We ran HISS on Ag3ZnIn3 (0001) (P63/mmc) (8.9 Å film) (remark: doubtful) and found that its near-Fermi-level density of states (DOS, window half-width ≈ 0.2 eV) is 0.292 states/eV per atom. We ran r2SCAN+rVV10 on Ca3N2 (100) (C2/m) (19.4 Å film) and found that its calculated lowest direct band-gap energy E_dir is 0.836 eV. Experimentally, bulk Ca3N2 (α, anti-bixbyite, Ia-3) has a band gap of 1.55 eV. When Ca3RhCu (001) (Pmmn) (19.4 Å film) is calculated with GAM, the WF is 3.10 eV. We ran r2SCAN on the point defect Co_Fe in FeAsO4 (P-1) (1 in 10) and found that its substitution energy E_sub is 1.51 eV.